LDA gives MoS6W2 (space group P3m1, no. 156) ((0001)-plane biaxial strain: +3%, cell clamped out of plane) a strain-induced change in total energy of 27.64 meV per atom and a direction-averaged in-plane stress σip (positive for tension) of 8.495 GPa.

PBE predicts that Al3P2As (space group P3m1) (-1.5% uniaxial strain along [1-100]) has a mean transverse strain ε_trans of 0.370 %.

GFN1-xTB (tight binding) predicts that ordered Ga1.5Al0.5O3 (space group Cm, no. 8) has a V/N of 11.1 Å3/atom.

LDA predicts that Co5Pd (space group R32, no. 155) (under uniaxial strain of -3% in the [1-100] direction) has a D(E) averaged from about 0.2 eV below to about 0.2 eV above EF of 0.896 states/eV per atom, a spin polarization P close to the Fermi level of -64.51 % and a largest atomic spin magnetic moment of 1.689 Bohr magnetons.

PBE predicts that HfN6Ti3Zr2 (space group P3m1, no. 156) ((11-20) in-plane biaxial strain of -0.5%) has a computed bandgap of 0.00 eV.

Tersoff (force field) predicts that Ge3Si (space group R3m) (-0.75% biaxial strain in the (0001) plane) has a lowest ω_opt(Γ) (< 0 if imaginary) of 121.5 cm-1.

PBEsol predicts that ordered KTa0.5Nb0.5O3 (space group Fm-3m, no. 225) (remark: without LO-TO splitting) has a highest phonon wavenumber at q = 0 (without LO–TO splitting) of 900 cm-1.

HSE06 gives a 2D form of ordered HfS0.75Te0.75Se0.5 (+2% equibiaxial in-plane strain) an EA of 4.75 eV.

SevenNet-0 (machine-learned potential) predicts that As2Br2MnV (space group Pm, no. 6) (remark: doubtful: it relaxed to a cell whose proportions differ from the given one's by over 8%) has a B0 of 38 GPa.

PBE+D3(BJ) predicts that ordered Hf0.5Ti0.5Br4 (space group P2, no. 3) (keeping the HfTiCl8 lattice) has a mean nearest-neighbor separation of 2.454 Å and a mean radius of the first coordination shell around the bromine site of 2.551 Å.

r2SCAN predicts that Cu2Pt (space group Fm-3m, no. 225) (remark: doubtful) has a D(E) averaged from about 0.2 eV below to about 0.2 eV above EF of 0.369 states/eV per atom and an average band velocity magnitude at EF of 3.229 10⁵ m/s.

SevenNet-0+D3(BJ) (machine-learned potential) predicts that HgZn2O3 (space group R3) has a second-order elastic constant C44 of 20.97 GPa.